Q: What does HSE03 give for Al₂AgPtTi₂ (No. 187)?
A: The computed band-gap energy is 0.00 eV.